Calculated properties

formula	symmetry	case	method	remark	result
RbMoSeO6	P312	on the lattice of RbMoTeO6	HSE	doubtful: a missing or small moment may come from starting with too little spin, or none	density of states N(E) averaged over approximately EF ± 0.2 eV 0.134 states/eV per atom
Zn2HgMg2Te5	R3m, No. 160	-	DFT-LDA	-	computed min. direct gap 0.726 eV
Ga2NP	Pmm2, No. 25	-	MVS	doubtful: the gap is so narrow that the bands may be crossed or inverted	computed min. direct gap 0.044 eV
AuCaAs	P-6m2, No. 187	uniaxial [1-100] strain of +3%	GGA-PBEsol	-	softest optical mode frequency at q = 0 (negative if unstable) 26.65 cm^-1
AlAu5Cd	P4/mmm, No. 123	-	HSE	doubtful: it includes the strain energy of another functional's geometry	E_f -0.2 eV atom⁻¹
Ag2CdHfSe2Te2	Fmm2	-	HSE	-	computed E_gap 1.4 eV
W3Mo	Immm, No. 71	+2% (010) biaxial strain	DFT-LDA	-	computed E_gap 0.0 eV
SnTi4PN2	P-6m2, No. 187	-	vdW-DF3-opt1	-	E_f -1.5 eV atom⁻¹